Calculated properties

Calculations on C4H5NO2S2 (P212121) with HSE yield a calculated lowest direct bandgap of 4.01 eV and a calculated E_gap with SO coupling of 3.97 eV.
Calculations on orthorhombic RbAgPu2S4 (Cmcm, #63) with HSE yield a calculated lowest direct bandgap of 1.49 eV.